DFT results

With r²SCAN+U, we obtain for Ca2AlCrO5 [Ima2] (at 600 K) a median free path (heat carriers) of 7.3 nm, a median speed (heat carriers) of 3.9 km/s and a median lifetime (heat carriers) of 1.6 ps.

Calculations on Ga2S3 [Imm2] (at 600 K) with r²SCAN yield a frequency below which heat is carried in 100 nm grains (50%) of 67 cm-1 and a frequency below which heat is carried in 100 nm grains (90%) of 130 cm-1.